Simulation summary

PdPt2Ti2 (P4/mbm, tetragonal)
functional: HISS+SOC
calculated band gap: 0.00 eV

Zn3LaSi (I4mm, tetragonal), (100)-oriented surface, 4.2 Å film
functional: HSE06
calculated band gap: 0.00 eV

LaCe3In2Ge4 (Amm2)
functional: r2SCAN
calculated band gap: 0.00 eV

Ir5W4Ta (P4/mmm, tetragonal), (110)-oriented surface, 5.9 Å film
functional: HSE06
calculated band gap: 0.00 eV

GaInTe2 (P3m1, trigonal), freestanding sheet, 2 layers
functional: r²SCAN+rVV10
calculated band gap: 1.18 eV

SnGeO4 (Pmmm), (100) surface, 7.6 Å film
functional: HSE06
calculated band gap: 2.10 eV

LiSb3O4Cl2 (Amm2, orthorhombic), (110)-oriented surface, 5.6 Å film
functional: HISS
remark: doubtful: the cell's symmetry or starting geometry may have kept it from a lower structure
calculated band gap: 3.55 eV

CoRhHfSc (F-43m, cubic)
functional: optB86b-vdW
calculated band gap: 0.00 eV

Al3Au2NiZrSc2, (010) surface slab, about 12 Å thick ({10-10} on the underlying hexagonal axes), with Cu for the outermost Au
functional: HSE12s
calculated band gap: 0.00 eV

CoMnCrSi (F-43m, cubic)
functional: WC
remark: doubtful
calculated band gap: 0.00 eV

NiRh3 (Pmmm, orthorhombic)
functional: v2-sregTM
calculated band gap: 0.00 eV

GaPtNb6 (I4/mmm, tetragonal)
functional: HSE06
calculated band gap: 0.00 eV